pair of neutral Mn and Xe atoms in vacuum, lowest state found, head-on (180° c.m. scattering), c.m. energies; scalar-relativistic CCSD(T) (remark: not checked against measurements); distance of closest approach (at 1 eV): 2.622 Å; distance of closest approach (at 3 eV): 2.175 Å; distance of closest approach (at 10 eV): 1.774 Å; distance of closest approach (at 30 eV): 1.451 Å; distance of closest approach (at 100 eV): 1.133 Å; distance of closest approach (at 300 eV): 0.875 Å
pair of neutral Ge and Xe atoms in vacuum, lowest state found, head-on (180° c.m. scattering), c.m. energies; scalar-relativistic r²SCAN (remark: not checked against measurements); distance of closest approach (at 1000 eV): 0.664 Å; distance of closest approach (at 3000 eV): 0.4695 Å
pair of neutral Fe and Au atoms in vacuum, lowest state found, head-on (180° c.m. scattering), c.m. energies; scalar-relativistic PBE0 (remark: not checked against measurements); distance of closest approach (at 1000 eV): 0.651 Å; distance of closest approach (at 3000 eV): 0.4739 Å
an isolated pair of neutral Be and In atoms, lowest electronic state found, head-on collision, by centre-of-mass energy; scalar-relativistic PBE0 (remark: not checked against measurements); distance of closest approach (at 1 eV): 1.893 Å; distance of closest approach (at 3 eV): 1.679 Å; distance of closest approach (at 10 eV): 1.371 Å; distance of closest approach (at 30 eV): 1.077 Å; distance of closest approach (at 100 eV): 0.797 Å; distance of closest approach (at 300 eV): 0.576 Å
an isolated pair of neutral Rb and Y atoms, lowest electronic state found, head-on collision, by centre-of-mass energy; scalar-relativistic Hartree-Fock (remark: not checked against measurements); distance of closest approach (at 1 eV): 2.827 Å; distance of closest approach (at 3 eV): 2.387 Å; distance of closest approach (at 10 eV): 1.942 Å; distance of closest approach (at 30 eV): 1.571 Å; distance of closest approach (at 100 eV): 1.206 Å; distance of closest approach (at 300 eV): 0.907 Å
pair of neutral Ge and Ru atoms in vacuum, lowest state found, head-on (180° c.m. scattering), c.m. energies; scalar-relativistic Hartree-Fock (remark: not checked against measurements); distance of closest approach (at 1 eV): 1.990 Å; distance of closest approach (at 3 eV): 1.830 Å; distance of closest approach (at 10 eV): 1.603 Å; distance of closest approach (at 30 eV): 1.373 Å; distance of closest approach (at 100 eV): 1.104 Å; distance of closest approach (at 300 eV): 0.856 Å
pair of neutral N and Zn atoms in vacuum, lowest state found, head-on (180° c.m. scattering), c.m. energies; scalar-relativistic LDA (remark: not checked against measurements); distance of closest approach (at 1 eV): 1.452 Å; distance of closest approach (at 3 eV): 1.350 Å; distance of closest approach (at 10 eV): 1.182 Å; distance of closest approach (at 30 eV): 0.985 Å; distance of closest approach (at 100 eV): 0.744 Å; distance of closest approach (at 300 eV): 0.550 Å
pair of neutral C and W atoms in vacuum, lowest state found, head-on (180° c.m. scattering), c.m. energies; scalar-relativistic CCSD(T) (remark: not checked against measurements); distance of closest approach (at 300 eV): 0.639 Å; distance of closest approach (at 1000 eV): 0.4386 Å; distance of closest approach (at 3000 eV): 0.2916 Å
pair of neutral S and Ag atoms in vacuum, lowest state found, head-on (180° c.m. scattering), c.m. energies; scalar-relativistic ωB97M-V (remark: not checked against measurements); distance of closest approach (at 1 eV): 1.758 Å; distance of closest approach (at 3 eV): 1.671 Å; distance of closest approach (at 10 eV): 1.495 Å; distance of closest approach (at 30 eV): 1.274 Å; distance of closest approach (at 100 eV): 1.013 Å; distance of closest approach (at 300 eV): 0.794 Å
pair of neutral Ne and Ge atoms in vacuum, lowest state found, head-on (180° c.m. scattering), c.m. energies; scalar-relativistic ωB97M-V (remark: not checked against measurements); distance of closest approach (at 1000 eV): 0.4296 Å; distance of closest approach (at 3000 eV): 0.2819 Å
an isolated pair of neutral Ta and Re atoms, lowest electronic state found, head-on collision, by centre-of-mass energy; scalar-relativistic ωB97M-V (remark: not checked against measurements); distance of closest approach (at 300 eV): 0.976 Å; distance of closest approach (at 1000 eV): 0.756 Å; distance of closest approach (at 3000 eV): 0.577 Å
pair of neutral Cr and Pt atoms in vacuum, lowest state found, head-on (180° c.m. scattering), c.m. energies; scalar-relativistic PBE0 (remark: not checked against measurements); distance of closest approach (at 300 eV): 0.857 Å; distance of closest approach (at 1000 eV): 0.643 Å; distance of closest approach (at 3000 eV): 0.4631 Å